| Formula | Space group | Theory | Pt-site V_zz [×10²¹ V/m²] | (V_xx − V_yy)/V_zz at the Pt site | (V_xx − V_yy)/V_zz at the Al site |
|---|---|---|---|---|---|
| Ti2NiPtCu2Al2 | P-4m2 | r2SCAN meta-GGA | -2.15 | 0.00 | 0.13 |